Computed values

## ordered Hf0.25Zr0.75S2, Te_S (next to 3 Zr) in a sheet, site fraction 1/24
r2SCAN results
conduction band minimum below the vacuum level: 5.24 eV